Calculated properties

Task: estimate the HSE (33% exact exchange) defect energies in mass action result for a crystal of SnS grown at anion share 1 and a temperature of 700 °C, with sodium doping of 10^20 per cm³.
Answer: decimal logarithm of the hole number density per cubic centimetre 20.05, log10 of the compensating charge concentration in cm⁻³ 16.74 and supersaturation of the dopant -0.0932 eV